First-principles data

crystal; space group; system; method; remark; defect formation energy [eV]
CaYZn10; Pmmm, No. 47; neutral Zn monovacancy (VZn) (site 2 of 5), 24-atom cell, from the pure elements; PBEsol; -; 1.06
Sr2TlInI6; R3, No. 146; neutral Sr monovacancy (VSr) (site 1 of 2), 30-atom cell, from the pure elements; r2SCAN; -; 4.91
SnSSe; R3m; neutral H interstitial, 24-atom cell, from the pure elements; SOGGA; doubtful: it includes the strain energy of another functional's geometry; 0.15
Ca2Zn4AlGe3; P-4m2, No. 115; neutral Ge monovacancy (VGe) (4-fold site), 40-atom cell, from the pure elements; r²SCAN+SOC; doubtful: it includes the strain energy of another functional's geometry; 1.24
K2NaInBr4; P2/m, No. 10; neutral O at an interstitial site (O_i), 32-atom cell, from the pure elements; SevenNet-l3i5 (machine-learned potential); -; -0.41
Pd5AuIn4; P4/mmm; neutral Pd-on-Au antisite, 40-atom cell, from the pure elements; PET-OMat-S (machine-learned potential); -; 0.00
SiP; P-3m1, No. 164; neutral Si monovacancy (VSi), 36-atom cell, P-rich; r²SCAN-L; doubtful: it includes the strain energy of another functional's geometry; 2.28
Sc3InS; Pm-3m, No. 221; neutral H at an interstitial site (H_i), 40-atom cell, from the pure elements; LDA; doubtful: it includes the strain energy of another functional's geometry; -0.33
Al4HfZr2C6; R3m, No. 160; neutral Hf monovacancy (VHf), 52-atom cell, from the pure elements; OFR2; doubtful: it includes the strain energy of another functional's geometry; 8.76
Pb6S2Se3Te; P-1, No. 2; neutral S monovacancy (VS), 36-atom cell, from the pure elements; SevenNet-l3i5 (machine-learned potential); -; 1.71
Ca6YSe8; Fm-3m, No. 225; neutral H at an interstitial site (H_i), 30-atom cell, from the pure elements; r²SCAN+D3(BJ)-ATM; -; -0.48
Nb4IrPd3Si4; Pm; neutral Si vacancy (site 4 of 4), 24-atom cell, from the pure elements; r²SCAN+SOC; doubtful: it includes the strain energy of another functional's geometry; 2.99
Nb3VN4; P3m1, No. 156; neutral Nb monovacancy (v_Nb) (site 3 of 3), 32-atom cell, from the pure elements; LDA; doubtful: it includes the strain energy of another functional's geometry; 3.84
Sn5Si7; Pmm2, No. 25; neutral Si monovacancy (VSi) (site 3 of 7), 24-atom cell, Sn-rich; LDA; -; 2.55
ordered LaCoGe0.5Si0.5; P4mm, No. 99; neutral native Ge interstitial (Ge_i), 24-atom cell, from the pure elements; SevenNet-0 (machine-learned potential); -; 0.61
VWMoRu; F-43m, No. 216; neutral W monovacancy (v_W), 32-atom cell, from the pure elements; mBEEF; doubtful: it includes the strain energy of another functional's geometry; 1.71